First-principles data

Mo₂Ta₄C₃ [No. 156], on the lattice of Ta4Cr2C3; r²SCAN (remark: doubtful: the average over energy may be far from the value at the Fermi level itself, and can even change the other way); mean density of states in a window of roughly ±0.2 eV centred on EF: 0.303 states/eV per atom
arsenic pentachloride [No. 12], at 2 GPa; HSE06+D3; calculated minimum direct band gap: 2.392 eV